| formula | space group | experiment | method | result |
|---|---|---|---|---|
| Ag2HgGeTe4 | I-4 | - | DFT-HSE06 | calculated band gap 0.5 eV |
| CaB5O7F3 | Cmc21 | - | the study of doping limits (r²SCAN, against HSE06's band edges) | n-type doping limit below the conduction-band bottom 2.39 eV; p-type doping limit above the valence-band top 1.78 eV; lower doping limit 1.78 eV |
| (110)-oriented LiInTe2 surface | I-42d | - | r²SCAN+rVV10 | semilocal electron affinity 3.69 eV; semilocal ionisation energy 5.78 eV |
| (1-21)-oriented Pd13Si2 surface | P-1 | - | DFT-r2SCAN | work function 5.0 eV |
| ilmenite-type ZnGeO3 | - | - | PBE0 | volume 10 Å³/atom |
| Sr6ZrO8 | Fm-3m | - | DFT-HSE06 | calculated least direct gap 5.32 eV; calculated band gap with spin-orbit coupling 5.30 eV; density 4.76 g/cm³; energy above competing phases 7 meV/atom |
| Ba(N3)2 | P21/m | formation enthalpy = -22.3 kJ/mol (298.15 K) | r²SCAN+rVV10 | energy of formation -0.3 eV/atom |
| (10-2)-oriented SrBiVO5 surface | P-1 | - | DFT-PBEsol | ionization energy 6.5 eV |